DFT results

With HSE06 on r²SCAN geometries, we obtain for diamond-structure Si (Fd-3m) in which Sn replaces 0.781% of the atoms (N_Sn = 3.9×10²⁰ cm⁻³) (periodic array of neutral dopants, at the undoped r2SCAN lattice, no spin-orbit coupling) (remark: not checked against measurements) a ΔE$_V$ on doping (host-core aligned) of 0.022 eV, a remaining spectral weight at the top of the valence band of 98 %, a projection of the VBM state onto Sn of 2.7 %, a ΔE$_{CBM}$ (doped minus undoped, host cores aligned) of 0.000 eV, a Bloch character retained by the conduction band edge of 99 % and a Sn contribution to the conduction band minimum of 1.1 %.